{"compound": "cubic GaP", "system": "H in an interstitial position complexed with the Ga vacancy, charge 0, spin 1, about C3v symmetry, nucleus: P with 1 H at 1.41 Å and 3 Ga at 2.36 Å, 3.94 Å from the atom with the most spin", "method": "DD-PBE0 on HSE06 geometries", "remark": "the isotropic part lacks core polarization", "isotropic ³¹P hyperfine coupling constant [MHz]": -9.08, "³¹P dipolar HFC A_dip (A∥ = A_iso + 2A_dip) [MHz]": -1.05}
{"compound": "zincblende InP", "system": "H in an interstitial position, charge 0, spin 1/2, about C3v symmetry, nucleus: P with 1 H at 1.46 Å and 3 In at 2.57 Å, 3.02 Å from the atom with the most spin", "method": "DD-PBE0 on HSE06 geometries", "remark": "this charge is never the stable one; the isotropic part lacks core polarization", "isotropic ³¹P hyperfine coupling constant [MHz]": 276, "³¹P dipolar HFC A_dip (A∥ = A_iso + 2A_dip) [MHz]": -12.1}
{"compound": "4H-SiC", "system": "substitutional P impurity at the C site complexed with a substitutional Mg impurity at the Si site, 4H polytype, charge +2, spin 3/2, on the quasi-cubic site of C and the quasi-cubic site of Si, about C3v symmetry, nucleus: P with 3 Si at 2.17 Å and 1 Mg at 2.39 Å, part of the defect, 3.18 Å from the atom with the most spin", "method": "HSE06 hybrid DFT", "remark": "the isotropic part lacks core polarization", "isotropic ³¹P hyperfine coupling constant [MHz]": 136, "³¹P dipolar HFC A_dip (A∥ = A_iso + 2A_dip) [MHz]": 26.2}
{"compound": "HfSiO4", "space_group": "I41/amd", "system": "F on O's site next to P on Si's site, charge +1, spin 1/2, about Cs symmetry, nucleus: P with 3 O at 1.54 Å, part of the defect and with the most spin", "method": "r2SCAN on HSE06 geometries", "remark": "this charge is never the stable one; the isotropic part lacks core polarization", "isotropic ³¹P hyperfine coupling constant [MHz]": 2475, "³¹P dipolar HFC A_dip (A∥ = A_iso + 2A_dip) [MHz]": 170}